First-principles data

With r²SCAN+rVV10, we obtain for NaSr₂Ta₃O₉ (P-3m1, no. 164) a shear modulus of 103 GPa and an elastic modulus of 265 GPa.
With HSE, we obtain for SrLaGaO4 (P212121) a computed bandgap energy of 5.42 eV.
With r²SCAN+rVV10, we obtain for AgHg₂AlS₄ (I-42m, no. 121) a magnetic moment of 0.00 μ_B/atom.
With r²SCAN, we obtain for Ni₅Be₃ (Cmmm, no. 65) a cell volume per atom of 9.2 Å³/atom.
With r²SCANh, we obtain for Mg15Zn8SnSe16S8 (P1) a computed bandgap energy of 2.29 eV.
With r²SCAN, we obtain for La₂Pd₅Ge₂ (102) (P4/mmm, no. 123) a γ_surf of 1.16 J/m2.
With r²SCAN, we obtain for Zr₃TlO (021) (Cmcm, no. 63) a work function Φ of 4.02 eV.
With r²SCAN+rVV10, against HSE06's band edges, we obtain for Sb on I's site in AcH2I (P-3m1) an E_C − E_D of 2.00 eV, an acceptor level position above E_v of 2.44 eV and a deepest defect energy level (above the VBM or below the CBM, whichever is closer) of 1.51 eV.
Calculations on the neutral N vacancy in HgThN (P2₁/m, no. 11) (N-rich) with r²SCAN yield a formation enthalpy of 3.44 eV.
Calculations on a neutral Ga vacancy in Cs2NaGaP2 (Ibam) (Ga-rich) with r²SCAN yield a formation enthalpy of 3.77 eV.
With GGA-PBEsol, we obtain for the (10-12) surface of Hf3SiN2 (P63/mmc) a γ_surf of 1.94 J/m2.
Calculations on YSc3O6 (P21/m) with HSE yield an electron Fermi-surface complexity factor calculated with the HSE06 hybrid functional of 1.1, an effective mass m* of electrons along the axis of smallest mass from the HSE06 hybrid functional of 0.63 m0, a HSE06 electron effective mass along the heaviest direction of 1.59 m0, a minimum same-k energy spacing from the lowest conduction band to the next near the conduction band minimum in HSE06 of 0.90 eV, an assured Fermi surface complexity factor for electrons from HSE06 of 1.1 and an assured conduction-band density of states effective mass at the HSE06 level of 1.00 m0.
In experiments on FeSi (P213), the formation enthalpy is -18.38 kcal/mol (298 K). With r²SCAN, we obtain for ε-FeSi (P213) a ΔE_f of -0.27 eV atom⁻¹.
Calculations on CuAsTe (Pnma, no. 62) with r²SCAN yield a ΔE_f of -0.07 eV atom⁻¹.
Calculations on CaRuSi (P4/nmm, no. 129) with r²SCAN yield a shear modulus of 48 GPa and an elastic modulus of 118 GPa.
Experimentally, ZnIn2Te4 (I-4) has a band gap of 1.4 eV (indirect, photoconductivity). With DD-r²SCANH with spin-orbit coupling, we obtain for defect chalcopyrite zinc indium telluride a computed bandgap energy of 1.64 eV.